| Compound | Symmetry | Functional | Computed HISS band gap [eV] | Computed excess of the smallest direct bandgap over the fundamental bandgap at the HISS level [eV] | experiment |
|---|---|---|---|---|---|
| SrHg2F6 | Immm | HISS | 4.91 | 0.05 | - |
| AgInTe2 | Ima2 | HISS | 0.09 | 0.00 | AgInTe2 (chalcopyrite, I-42d): band gap 0.95 eV |
| C8H6O4S2 | P-1 | HISS | 2.90 | 0.00 | - |
| Sn$_2$KCs | C2/c, monoclinic | HISS | 1.47 | 0.06 | - |
| CsGeBr3 | Pmn21 | HISS | 4.52 | 0.06 | - |
| Li2ZnB2O5 | Cmc2_1 | HISS | 6.08 | 0.18 | - |